Calculated properties

We ran DFT-r2SCAN on tetragonal CaPd₂SiP (space group I4mm, #107) and found that its formation energy is -0.91 eV per atom.

We ran DFT-PBEsol on monoclinic BaSrGa₂F₁₀ (space group C2, #5) and found that its formation energy is -3.17 eV per atom.

We ran AM05 on tetragonal Sr₄Sb₂O (space group I4mm, #107) (remark: doubtful: it includes the strain energy of another functional's geometry) and found that its formation energy is -1.68 eV per atom.

We ran DFT-r2SCAN on rhombohedral Nb₄Rh (space group R3̄m, #166) and found that its formation energy is -0.18 eV per atom.

When orthorhombic Fe₃CoPtNi₃ (space group Fmmm, #69) is calculated with DFT (LDA) (remark: doubtful: it includes the strain energy of another functional's geometry), the formation energy is -0.03 eV per atom.

We ran r2SCAN+D3(BJ)-ATM on tetragonal La₄Al₃O₁₀ (space group I4/mmm, #139) and found that its formation energy is -3.57 eV per atom.

We ran rev-vdW-DF2 on triclinic Sn₃SiS₄Te₄ (space group P1, #1) and found that its formation energy is -0.25 eV per atom.

When hexagonal ScPtNiGa (space group P6̄m2, #187) is calculated with MACE-MPA-0 (machine-learned potential), the formation energy is -0.82 eV per atom.

When Hf3ZrNi4Ga2Bi2 (space group C2) is calculated with PET-OMat-S (machine-learned potential), the formation energy is -0.48 eV per atom.

We ran DFT-HSE06 on Sc4Zr (space group I4/m) (remark: doubtful: it includes the strain energy of another functional's geometry) and found that its formation energy is 0.05 eV per atom.

When tetragonal Ti₅In₄Ga (space group P4/mmm, #123) is calculated with DFT-r2SCAN, the formation energy is -0.31 eV per atom.

We ran r2SCAN+SOC on hexagonal Ti₆CuAlGa (space group P6̄, #174) and found that its formation energy is -0.26 eV per atom.

We ran r2SCAN+D3(BJ)-ATM on TiCu2 (space group P6/mmm) and found that its formation energy is -0.12 eV per atom.

When rhombohedral InAl₂B₂As₅ (space group R3m, #160) is calculated with DFT-r2SCAN, the formation energy is -0.08 eV per atom.

When orthorhombic SiSn (space group Fmmm, #69) is calculated with SevenNet-0 (machine-learned potential), the formation energy is 0.22 eV per atom.

When a 2D sheet of monoclinic Sb₆SeTe₈ (space group C2/m, #12) (number of layers: 1) is calculated with rev-vdW-DF2 (remark: doubtful: it includes the strain energy of another functional's geometry), the formation energy is -0.05 eV per atom.